HSE run on Ti2CaO5 (space group Pmmn) finished: κL along the highest-κL direction (BTE, HSE06, 300 K) = 7.24 W m⁻¹ K⁻¹
phonons alone in r²SCAN, at 300 K run on ScO (space group Pmmn) finished: conduction-electron mean free path at room temperature calculated with r2SCAN plus any correction for spin-orbit interaction = 8.7 nm, intrinsic (phonon-limited) resistivity ρe-ph at room temperature (r²SCAN plus SOC correction, if any) = 41.00 micro-ohm cm
r²SCAN run on Os3ScC (space group Pm-3m) finished: ΔHf = -0.05 eV per atom
r²SCAN run on Zn2CdTeIBr3 (space group P3m1) finished: atomic volume = 31.4 Å³ per atom
r²SCAN run on AlBe4Fe (space group F-43m) finished: ΔHf = -0.19 eV per atom
r²SCAN+rVV10 run on SbTe4 (space group R-3m), (01-18) facet finished: surface energy = 0.29 J/m²
r²SCAN run on ScAuSr2O4 (space group Pbcn) finished: ΔHf = -2.74 eV per atom
TASK run on Ga2HgSi6Se2 (space group R-3m) finished: calculated TASK lowest direct band gap minus fundamental band gap = 0.40 eV
r²SCAN run on Ti11Cu4S24 (space group R-3), (3-2-12) facet finished: surface energy = 0.43 J/m²
r²SCAN run on CsIn(TeO3)BrCl (space group P-1), temperature: 300 finished: LTC in the direction of easiest heat flow at room temperature from the phonon Boltzmann equation at the r2SCAN level = 0.71 W m⁻¹ K⁻¹, mean κ_lat at room temperature with no phonon–isotope scattering (r2SCAN phonon BTE) = 0.50 W m⁻¹ K⁻¹, four-phonon scattering fraction for heat-carrying modes at room temperature from the Boltzmann transport equation with r2SCAN = 19.9 %, κ-weighted median phonon MFP (r2SCAN, BTE, 300 K) = 4.9 nm, r2SCAN phonon thermal conductivity in the a direction at room temperature from Boltzmann transport theory = 0.46 W m⁻¹ K⁻¹, BTE-calculated b-direction phonon thermal conductivity κph at room temperature in r2SCAN = 0.69 W m⁻¹ K⁻¹
HSE06, with r²SCAN's spin-orbit correction run on CdCe2N2Se2 (space group P4_2/nmc) finished: calculated energy gap of the photodiode's absorbing layer = 1.77 eV
Boltzmann equation in r²SCAN, with Mg's mass set to 65.4 run on schafarzikite-type MgSb2O4, temperature: 300, mass of: Mg, mass: 65.4 finished: average lattice thermal conductivity at room temperature (BTE, r2SCAN) with the atomic mass of one element changed = 4.08 W m⁻¹ K⁻¹, maximum directional κL at room temperature from the r2SCAN phonon Boltzmann transport equation with one element's mass modified = 5.43 W m⁻¹ K⁻¹, κ_lat along the lowest-conductivity axis (T = 300 K, BTE, r²SCAN, mass of one atomic species changed) = 3.40 W m⁻¹ K⁻¹, lattice thermal conductivity anisotropy κ_max/κ_min at room temperature with one element's mass changed (BTE, r2SCAN) = 1.60, orientationally averaged lattice thermal conductivity κl at room temperature with monoisotopic elements and mass substitution on one species (Peierls–Boltzmann equation, r2SCAN) = 4.13 W m⁻¹ K⁻¹, mean relative phonon linewidth at room temperature (BTE, r2SCAN, one element's mass changed) = 1.79 %
HSE run on AlSbO4 (aluminum antimonate) (space group P2/c) finished: atomic volume = 9.9 Å³ per atom
r²SCAN+U run on Pb2FeTaO6 (lead iron tantalate) (space group R3) finished: net magnetization = 0.00 Bohr magnetons per atom
r²SCAN+rVV10, from the Fermi surface run on Ag2HgZn2 (space group I4/mmm) finished: average unscreened plasma frequency = 8.51 eV
G₀W₀@r²SCAN run on Sn3SbTe2 (space group Immm), start: r²SCAN finished: G0W0 quasiparticle lifetime of electrons 2 eV above the Fermi level = 17.9 fs, λ_IMFP of electrons at an energy of 2 eV (G0W0) = 20.2 nm, quasihole lifetime at 2 eV from one-shot GW = 8.6 fs, inelastic mean free path (IMFP) of 2 eV holes from G₀W₀ = 7.4 nm, λ_IMFP of electrons at an energy of 5 eV (G0W0) = 2.7 nm